r2SCAN run on In-Ga-Zn oxide (amorphous, 1:1:4 metal atomic ratio), Ga atom (bonded to 4 O; 3.24 Å from the defect) at an O vacancy holding two H (charge 0; as two H on metals; the missing O was bonded to 1 In, 1 Ga and 2 Zn; nearest metals Ga at 1.8 Å, Zn at 2.1 Å, In at 2.4 Å, Zn at 2.6 Å and Ga at 3.3 Å) (remark: not checked against measurements; a learned potential made the glass; with the core hole its sign may differ) finished: initial-state Ga 1s core-level binding energy shift relative to the Ga average in the defect-free film = -0.25 eV, ΔEB(Ga 1s, initial state) with respect to the same site in the defect-free cell = 0.07 eV